Formula; Case; Method; Remark; Energy cost of releasing the etch product from the surface into the gas phase [eV]
GaF3(01-12) carrying one additional GaF3 formula unit; reaction Ga(OCH3)* + 2 F* → GaF2(OCH3)(g) at the added Ga atom (originally bonded to 6 F), 2.01 nm² supercell; r2SCAN+rVV10; "not checked against measurements; a state may be metastable"; 3.61
fluorine-terminated m-HfO2(-111) with a F surface density of 18.3 nm⁻²; "reaction Hf(CF3COO)4* → Hf vacancy + Hf(CF3COO)4(g) at a top Hf atom (originally bonded to 6 F; already out on the surface, 6.3 Å from its lattice site), for a reconstructed variant of the surface, lateral cell area 1.31 nm²"; rev-vdW-DF2//r2SCAN+rVV10; "not checked against measurements; crowded by its periodic images; includes a rearrangement of the surface; the surface has many rebuilt forms, and lower ones may exist; the surface is metastable, as it has a lower form"; 3.75
bare Cr2O3(01-12); reaction Cr(HCOO)3* + 3 H* (on O) → Cr vacancy holding 3 H + Cr(HCOO)3(g) at a top Cr atom (originally bonded to 5 O), 1.32 nm² cell; RPBE//r2SCAN+rVV10; "not checked against measurements; a state may be metastable; the last uptake includes an O atom's return to its site"; 2.56
fluorinated anatase TiO2(101) surface bearing 10.3 F per nm²; reaction TiH2* + 2 F* → Ti vacancy + TiH2F2(g) at a top Ti atom (originally bonded to 4 O and 2 F), 1.16 nm² supercell; rev-vdW-DF2//r2SCAN+rVV10; "not checked against measurements; a state may be metastable"; 3.71
β-ZrF4(100) with one added ZrF4 unit; reaction Zr(NH2)2* + 2 F* → ZrF2(NH2)2(g) at the added Zr atom (originally bonded to 6 F), 1.54 nm² cell; r2SCAN+rVV10; "not checked against measurements; a state may be metastable"; 3.08
six-coordinate site of α-AlF3(01-12); reaction Al(NMe3)* + 3 F* → Al vacancy + AlF3(NMe3)(g) at a top Al atom (originally bonded to 6 F), 1.92 nm² supercell; r2SCAN+rVV10; "not checked against measurements; a state may be metastable"; 5.36
MnCl2(10-14); reaction Mn(OiPr)2* → Mn vacancy + Mn(OiPr)2(g) at a top Mn atom (originally bonded to 5 Cl), 1.58 nm² cell; ωB97M-V//r2SCAN+rVV10; not checked against measurements; 4.00
(001) SnF4 surface; reaction Sn(tfac)* + 3 F* → Sn vacancy + SnF3(tfac)(g) (tfac = trifluoroacetylacetonate) at a top Sn atom (originally bonded to 6 F), 1.65 nm² supercell; ωB97M-V//r2SCAN+rVV10; not checked against measurements; 4.30
(10-14) MgCl2 surface; reaction Mg(dmpe)* + 2 Cl* → Mg vacancy + MgCl2(dmpe)(g) (dmpe = 1,2-bis(dimethylphosphino)ethane) at a top Mg atom (originally bonded to 5 Cl), 1.56 nm² supercell; RPBE//r2SCAN+rVV10; not checked against measurements; 1.21
(10-14) FeCl2 surface; reaction FeI2* → Fe vacancy + FeI2(g) at a top Fe atom (originally bonded to 5 Cl), 1.50 nm² supercell; RPBE//r2SCAN+rVV10; "not checked against measurements; includes a rearrangement of the surface; its electronic state is in doubt; the vacancy's form may be peculiar to r2SCAN+rVV10"; 0.03
β-phase PbF2(111); reaction PbI* + F* → Pb vacancy + PbFI(g) at a top Pb atom (originally bonded to 7 F), 1.35 nm² supercell; r2SCAN+rVV10; "not checked against measurements; may include a rearrangement of the surface; the vacancy's form may be peculiar to r2SCAN+rVV10"; 2.94
(-111) HfF4 surface; reaction Hf(Me2amd)3* + F* → Hf vacancy + HfF(Me2amd)3(g) (Me2amd = N,N'-dimethylacetamidinate) at a top Hf atom (originally bonded to 6 F), 1.78 nm² supercell; r2SCAN+rVV10; "not checked against measurements; a state may be metastable"; 3.54
fluorinated rutile SnO2(110), with 9.3 F per nm²; reaction Sn(acnac)3* + F* → Sn vacancy + SnF(acnac)3(g) (acnac = 4-iminopent-2-en-2-olate) at a top Sn atom (originally bonded to 5 O and 1 F), 1.29 nm² cell; HSE06-D3(BJ)//r2SCAN+rVV10; "not checked against measurements; a state may be metastable; crowded by its periodic images; sensitive to the slab's thickness"; 4.13
chlorinated (-111) facet of m-HfO2 carrying 9.2 Cl per square nanometre; reaction Hf(tfac)4* → Hf vacancy + Hf(tfac)4(g) (tfac = trifluoroacetylacetonate) at a top Hf atom (originally bonded to 4 O and 3 Cl), 1.31 nm² supercell; HSE06-D3(BJ)//r2SCAN+rVV10; "not checked against measurements; crowded by its periodic images; includes the strain of a crowded layer; may include a rearrangement of the surface"; 1.75
CuCl(110); reaction Cu(N2H4)2* + Cl* → Cu vacancy + CuCl(N2H4)2(g) at a top Cu atom (originally bonded to 3 Cl), 1.60 nm² cell; RPBE//r2SCAN+rVV10; "not checked against measurements; the whole slab distorted, so it may not be the real surface"; 0.65